Ag2BiGaS4 (I-42m) by evGW0@r2SCAN -> calculated direct gap E$_g$,dir 1.871 eV
C$_{18}$H$_{12}$Br$_4$ (P-1, #2) by LDA -> calculated direct gap E$_g$,dir 1.274 eV
LuInOSe2 (Aem2), on the lattice of LaInOSe2 by r²SCAN -> calculated direct gap E$_g$,dir 1.131 eV
Ga$_2$Si$_4$O$_{11}$ (P-1, #2) by SCAN -> calculated direct gap E$_g$,dir 4.303 eV